First-principles data

We ran r2SCAN+rVV10 + harmonic transition-state theory on rescaled rev-vdW-DF2 geometries and vibrations on near-surface H migration away from the bulk at stepped Rh(211) (15.5 H nm⁻² adsorbed layer with 11 atoms per cell, most weakly bound atom from its lowest-energy site at depth 2.15 to 4.3 Å to its lowest-energy site at depth 0 to 2.15 Å, other atoms of the layer left on the surface, tunneling excluded) (remark: not checked against measurements; the slab may have a lower magnetic state) and found that its log₁₀(k/s⁻¹) at 200 °C is 8.0, its log₁₀(k/s⁻¹) at 300 °C is 8.8 and its log₁₀(k/s⁻¹) at 400 °C is 9.4.

When a surface O atom (bonded to H and 2 Hf, and to W of the adsorbate; donating an H bond to O; 0.5 Å below the adsorbate-free surface's top heavy atom) beside the adsorbed product of the step W(CO)6 → W(CO)5* + CO on hydroxylated monoclinic HfO2(-111) surface (2.3 terminal OH/nm², 2.3 bridging OH/nm²) (at a coverage of 0.76/nm²) is calculated with r2SCAN on r2SCAN+rVV10 geometries (remark: the product may have lower forms), the net Bader charge of the oxygen atom in the ground state is -1.38 e and the atoms-in-molecules (AIM) charge on O with the core vacancy present and its charge counted is -0.86 e.

We ran PBE0-D3(BJ) on r2SCAN+rVV10 geometries on the reaction La-O + HBr → La-Br + H-O of one molecule with one La-O bond in a-La2Si2O7 (for a single typical 2.46 Å bond, target La 6-fold coordinated by O, leaving O attached to 1 Si and 2 La at 120° and 132° to the bond) (remark: a learned potential made the glass) and found that its calculated band gap at Γ of the host cell before the molecule is added is 6.68 eV.

When Ba on Zn's site in MgZn3Se4 (P-43m) (an ordered alloy) is calculated with r2SCAN, the number of singly occupied orbitals in the +1 charge state is 1 and the number of singly occupied orbitals in the 0 charge state is 0.0.

We ran HSE06 on interstitial O near the interface of amorphous HfO2 on amorphous InGa3Zn2O8 (0.2 Å into the amorphous InGa3Zn2O8 from interface 1, bonded to 1 Hf + 1 O + 1 Zn at charge 0, bonded to 1 Hf + 1 In + 1 Zn at charge -2) (remark: one site in one model; this method missed its lab check) and found that its one third of the trace of the 17O hyperfine tensor A, atom with the most spin, charge state -1 is -53.0 MHz.

When a Mn-on-Y substitution in C-type Y2O3 (charge +1, spin 3/2, on the Y site with 6 O at a mean 2.28 Å, about S6 symmetry, nucleus: Mn with 6 O at 1.99 to 2.00 Å, part of the defect and with the most spin) is calculated with r2SCAN on HSE06 geometries, the integrated spin magnetization in the atom's Voronoi volume is 3.016 electrons.

We ran rev-vdW-DF2//r2SCAN+rVV10 on the reaction CH3* → CH3(g) (desorption of a radical) at a surface Ga atom on otherwise clean GaP(110) (a neighbouring P bears nothing, 1.25 nm² cell) (remark: not checked against measurements) and found that its E_des is 1.34 eV.

We ran HSE06 on a dangling bond on a Si atom bonded to three N, with O added, near the interface of Si3N4 on the polar orientations of Al0.25Ga0.75N (a-Si3N4/Al0.25Ga0.75N(000-1) N-face, interface 2, 1.0 Å into the a-Si3N4) (remark: one site in one model; the site was built around H, so may be tight; a lower structure may be missing; the passivant also bonds to other atoms; not checked against measurements) and found that its oxygen binding energy (positive when bound, relative to the free atom) for a charge-conserving reaction at q = 0 is 5.46 eV, its oxygen binding energy (positive when bound, relative to the free atom) for a charge-conserving reaction at q = -1 is 7.81 eV and its oxygen binding energy referenced to the isolated atom in the n-type limit (Fermi energy at the CBM of Al0.25Ga0.75N, positive if favorable) is 7.81 eV.

When (Ca, Zr)-codoped w-AlN with Ca on 16.7% and Zr on 16.7% of cation sites ((0001) film, -1% biaxial strain, Al32Ca8Zr8N48 SQS cell, homogeneous polarization switching via the h-BN-like structure) is calculated with LDA (remark: not checked against measurements), the polarization switching barrier is 321.2 meV per formula unit, the E_reversed − E_initial (dopants fixed in place) is -17.1 meV per formula unit and the spontaneous polarization Ps (half the switched charge along c) is 117.1 μC cm⁻².

We ran ωB97M-V//ωB97X-D3(BJ) on the gas-phase protolysis MoCl4 + HBr → MoBrCl3 + HCl and found that its κ_Eckart (highest TS, 100 °C) is 1, its κ_Eckart (highest TS, 200 °C) is 1, its κ_Eckart (highest TS, 300 °C) is 1 and its κ_Eckart (highest TS, 400 °C) is 1.

When the oxygen vacancy after N addition in the near-interface region of Al2O3 (amorphous) on In2O3(001) (bixbyite) (distance from interface 1 into the amorphous Al2O3: 5.2 Å) is calculated with HSE06 (remark: one site in one model; a nearby site is lower; a lower state of another sort isn't counted; a lower structure may be missing; the passivant doesn't stay bonded at the defect; includes a wider rearrangement of the stack; its depth differs with its charge; not checked against measurements), the E_bind referenced to a free N atom (Fermi energy at the VBM of bixbyite-phase In2O3, positive if favorable) is 10.10 eV.

When the band of the rock of CH2 bonded to C and N (mixed with the rock of CH2 bonded to two C; the highest in wavenumber of 4 such; one mode per cell) at the reacting site after the step O-H* + SiMe3(NC4H8) → O-SiMe2(NC4H8)* + CH4 on (101) surface of α-cristobalite SiO2 with 4.9 Q³ silanols/nm² (1.6 nm² surface cell) is calculated with r2SCAN+rVV10 (remark: the product may have lower forms), the contrib. of named motion to band is 45 %.

When AlCl3 on Al/Ni-terminated NiAl(110) with 1.2 iPr-amd nm⁻² preadsorbed (1.64 nm² cell, iPr-amd: N,N'-diisopropylacetamidinate) is calculated with rev-vdW-DF2, the net atoms-in-molecules (AIM) charge of the adsorbate is -0.35 e, the work-function difference between the surface with and without the adsorbate is 0.50 eV and the wavenumber of the stiffest harmonic adsorbate mode is 452 1/cm.

When a surface Si atom (bonded to 3 N, and to Cl of the adsorbate; 0.3 Å below the adsorbate-free surface's top heavy atom; one of 3 alike) beside reacted Si2Cl6 (split into Cl4Si2 (on N and Si) and 2 × Cl (on Si)) on bare β-Si3N4(0001) (coverage 0.67 per nm²) is calculated with r2SCAN+rVV10 (remark: the surface is metastable, as it has a lower form; other products may be lower), the Si-N bond length (min) is 1.60 Å, the maximum bond distance r_max(Si–N) is 1.78 Å and the substrate–adsorbate bond distance d(Si–Cl) is 2.15 Å.

We ran PBEsol on HSE06 geometries on a Hg-on-Si substitution in zinc-blende SiGe (F-43m, #216) (an ordered alloy, charge 0, spin 1, about C3v symmetry, nucleus: Ge with 3 Si at 2.36 to 2.39 Å and 1 Hg at 2.59 Å, with the most spin, mean of 3 alike) (remark: the ground state is unsure) and found that its integrated spin magnetization in the atom's Voronoi volume is 0.161 electrons.

We ran r2SCAN+rVV10 on the reaction AlMe2* → AlMe* + Me* (further dissociation; following AlMe3 → AlMe2* + Me*; the grafted Al is bonded to two Ge of the surface) on bare Ge(100), with buckled dimers (p(2×2)) (1.28 nm² cell) and found that its ZPE correction to the barrier is -0.02 eV and its zero-point correction to ΔE_rxn is 0.05 eV.